AgCuBr2 [R3m], +2.25% uniaxial strain along [0001], other dimensions held / GFN1-xTB (tight binding) (remark: doubtful) / hole eff. mass (directional harmonic avg.): 2.857 m_0
InScO3 [P3m1, #156], lattice fixed to that of LuScO3 / r2SCAN / hole eff. mass (directional harmonic avg.): 1.231 m_0
Na3ClI2 [P-3m1, #164] / PBE / hole eff. mass (directional harmonic avg.): 0.853 m_0 / Voigt–Reuss–Hill shear modulus: 9.36 GPa / isotropic Young's modulus in the Voigt–Reuss–Hill (VRH) scheme: 23.85 GPa / elastic stiffness coefficient c11: 29.13 GPa / elastic stiffness coefficient c12: 11.97 GPa
GeSc4Te7 [P-3m1, #164] / rev-vdW-DF2 / hole eff. mass (directional harmonic avg.): 0.384 m_0